Zr₂SiAsTe₂ (space group #115), +1.5% biaxial strain parallel to (001) / rVV10 / density of states N(E) averaged over approximately EF ± 0.2 eV 0.263 states/eV per atom / E_strain 4.913 meV atom⁻¹ / mean in-plane stress (negative in compression) 2.171 GPa
YSc₂Cu₃O₆ (space group #12) / HSE / maximum phonon frequency at Γ (simulation cell) 693.1 cm^-1 / enthalpy of mixing ΔH_mix from the R-3m end members ScCuO₂ and YCuO₂ 12.49 meV atom⁻¹
NbW₂C₂ (space group #166) / r²SCAN / atomic volume 12.0 Å³ per atom
BTaO4 (space group I41/amd) / GGA-PBEsol / E_form -2.80 eV/atom
AgInSiS4 (space group I-4) / r²SCAN (remark: without LO-TO splitting) / highest phonon wavenumber at q = 0 (without LO–TO splitting) 503 cm^-1
TiMnCoSn (space group #216) / MACE-MPA-0 (machine-learned potential) (remark: without LO-TO splitting) / highest phonon wavenumber at q = 0 (without LO–TO splitting) 235 cm^-1
TaNi₅ (space group #216), -2.4% [111] uniaxial strain / HSEsol / density of states N(E) averaged over approximately EF ± 0.2 eV 0.430 states/eV per atom / E_strain 5.562 meV atom⁻¹ / uniaxial stress (tension positive) -7.348 GPa
TiNiSi (space group P63mc) / DFT-LDA / E_form -0.87 eV/atom
Ti₄Ru (space group #87) / GGA-PBEsol (remark: without LO-TO splitting) / highest phonon wavenumber at q = 0 (without LO–TO splitting) 288 cm^-1
LaZrZn2Sb2 (space group P-3m1) / SevenNet-0 (machine-learned potential) (remark: without LO-TO splitting) / highest phonon wavenumber at q = 0 (without LO–TO splitting) 184 cm^-1
SrGe₂S₃ (space group #164) / PET-OMat-S (machine-learned potential) / atomic volume 22.8 Å³ per atom
AgPt₅ (space group #123) / HSE / E_form 0.00 eV/atom
CrBr2Cl (space group P1) / PBEsol+SOC / calculated band-gap energy 1.30 eV
calcium orthostannate (space group #55), +1.5% biaxial strain parallel to (001) / r²SCAN / E_strain 4.813 meV atom⁻¹ / mean in-plane stress (negative in compression) 3.872 GPa
ZnSiGeO₅ (space group #15) / r²SCAN / ρ 4.916 g/cm3 / mean nearest-neighbour distance 1.778 Å / cell length a 6.995 Å / unit-cell edge length b 7.969 Å / c-axis lattice parameter 6.834 Å / β angle of the conventional unit cell 119.2 °
Sc₄AuZn₃ (space group #123) / r²SCAN / atomic volume 18.6 Å³ per atom
Ti₃STe₅ (space group #156) / r²SCAN+rVV10 / softest optical mode frequency at q = 0 (negative if unstable) 20.71 cm^-1
Pb₆CdS₇ (space group #139) / HSE / calculated band-gap energy 1.21 eV
Ge₄Sn (space group #12) / HSE (remark: doubtful: it includes the strain energy of another functional's geometry) / E_form 0.04 eV/atom
TiSiC₂ (space group #186) / vdW-DF-cx / CBM effective mass 0.36 mₑ
Ti₂Cr (space group #63), (001) biaxial strain, ε∥ = -1.5%, ε⊥ = 0 / GGA-PBEsol (remark: without LO-TO splitting) / highest phonon wavenumber at q = 0 (without LO–TO splitting) 281 cm^-1
Ti₂MoAl₅ (space group #47) / MS-B86bl / E_form -0.35 eV/atom
GaAl₂NAs₂ (space group #44) / GGA-PBEsol / bulk modulus K 91 GPa
TaIr₂Cu (space group #139), (001) biaxial strain, ε∥ = +1.6%, ε⊥ = 0 / HSE / calculated band-gap energy 0.00 eV